Computed values

crystal	symmetry	experiment	functional	remark	result
Co₆LaSi₄	No. 187	-	r2SCAN	metallic, and in good metals electrons carry most of the heat	Pugh ratio (K/G) 1.64; longitudinal elastic wave velocity (vl) 6.55 km s⁻¹; shear sound velocity 3.80 km s⁻¹; average speed of sound 4.22 km s⁻¹; ΘD 539 K; minimum lattice thermal conductivity 1.5 W/m-K
NiO₈P₂Sn	No. 11	-	r²SCAN+U	-	modulus of rigidity (G) 51.9 GPa; elastic modulus 121 GPa; Poisson's ratio 0.16; density ρ 4.38 g/cm3; bulk modulus of elasticity 59.6 GPa; elastic anisotropy index Aᵁ 0.16
Au₂La₃Y	No. 26	-	r2SCAN	-	5d orbital population per Au atom (occupied states) 9.4; centroid of the occupied Au 5d PDOS (EF = 0) -4.97 eV
NH4Sn(HPO4)F	Pnma	-	r²SCAN+rVV10	-	5p orbital population per Sn atom (occupied states) 1.1; occupied Sn 5p band centre relative to the VBM -3.28 eV; 3p orbital population per P atom (occupied states) 1.1; occupied P 3p band centre relative to the VBM -5.97 eV; 2p orbital population per O atom (occupied states) 5.0; occupied O 2p band centre relative to the VBM -3.73 eV
Br₆Cs₄Ge	No. 167	-	r²SCAN+rVV10	-	mean atoms-in-molecules (AIM) basin volume for Cs 38.8 Å3; mean atoms-in-molecules (AIM) basin volume for Ge 18.1 Å3; mean atoms-in-molecules (AIM) basin volume for Br 41.3 Å3
Ba2NF	R-3m	-	r²SCAN with spin–orbit coupling	-	valence-band spin splitting 0.00 meV; α (VB spin splitting) 0.00 eV Å; conduction-band spin splitting 0.00 meV; coefficient α of the linear-in-k spin splitting in the conduction band 0.00 eV Å
artroeite (AlF₃H₂O₂Pb)	-	refractive index = 1.682 (artroeite, single crystal, at 589 nm, middle principal value)	r²SCAN+rVV10 shifted to the HSE06 gap	-	refractive index in the long-wavelength limit 1.70; high-frequency dielectric constant ε∞ 2.89; refractive index n (λ = 589 nm) 1.72; optical birefringence (λ → ∞) 0.019; birefringence at a wavelength of 589 nm 0.023; Abbe no. 46
Sn₂Sr₃Zn	No. 62	-	r2SCAN	-	worst-axis ρ0λ 266 ×10⁻¹⁶ Ω m²
ErK₃Sc₂Te₆	No. 12	-	r²SCAN+rVV10 shifted to the HSE06 gap	-	RI (λ = 589 nm, ⊥ ab plane) 2.63; index of refraction along b at a wavelength of 589 nm 3.09; n (E ∥ a, λ = 589 nm) 3.10
Rb6AuI5	C2/m	-	r²SCAN+rVV10	-	distance between the nearest rubidium and gold atoms 3.52 Å; distance between the nearest rubidium and iodine atoms 3.61 Å
MgAgAu	Imm2	-	r2SCAN	-	44 component of the elastic stiffness tensor in Voigt notation 52.3 GPa; 55 component of the elastic stiffness tensor in Voigt notation 37.2 GPa; 66 component of the elastic stiffness tensor in Voigt notation 60.9 GPa
IrMg₃Pd₂Sn₃	No. 189	-	r2SCAN	-	ε2^inter(0.5 eV) 42; ε2^inter(0.75 eV) 54; ε2^inter(1 eV) 57; ε2^inter(1.25 eV) 35; ε2^inter(1.5 eV) 26; ε2^inter(2 eV) 16
BrORb₅	No. 15	-	r²SCAN+rVV10	-	4p orbital population per Rb atom (occupied states) 6.0; centroid of the occupied Rb 4p PDOS (EF = 0) -13.10 eV; 2p orbital population per O atom (occupied states) 5.4; centroid of the occupied O 2p PDOS (EF = 0) -1.89 eV; 4p orbital population per Br atom (occupied states) 5.7; centroid of the occupied Br 4p PDOS (EF = 0) -4.75 eV
SbSnTi	No. 70	-	r2SCAN	-	5s orbital population per Sb atom (occupied states) 1.7; centroid of the occupied Sb 5s PDOS (EF = 0) -9.22 eV; 5p orbital population per Sb atom (occupied states) 3.4; centroid of the occupied Sb 5p PDOS (EF = 0) -2.95 eV
Cs₂O₃Os	No. 194	-	r²SCAN+rVV10	-	distance between the nearest osmium and oxygen atoms 1.78 Å; distance between the nearest cesium and oxygen atoms 2.96 Å
ZrMn3Pt12	P4/mmm	-	r2SCAN	-	worst-axis ρ0λ 16.6 ×10⁻¹⁶ Ω m²; current spin polarization 9 %